First-principles data

Ta2N [#162], one He atom captured by the Ta monovacancy, He adjacent to 3 N | RPBE on rescaled r²SCAN geometries (remark: not checked against measurements) | ZPE-uncorrected E_bind(He_i–vacancy) with attraction taken as positive 3.70 eV | vacancy trap binding energy for the helium interstitial (attraction positive, r2SCAN ZPVE included) 3.71 eV